Calculated properties

At the r2SCAN meta-GGA level, a (011̄2)-oriented surface of rhombohedral Hf₅Al₂C₃ [No. 166] shows a surface energy of 2.0 J/m2.

At the r2SCAN meta-GGA level, a (0 1 1)-oriented surface of monoclinic VO₂ [No. 14] shows a surface energy of 0.3 J/m2.

According to r²SCAN+rVV10, the (100) surface of MgZnSn2As4 [I-4] has a surface energy of 0.9 J/m2.

According to r2SCAN meta-GGA, a (2 0 1)-oriented surface of orthorhombic SrAg₄Cd [No. 65] has a surface energy of 0.8 J/m2.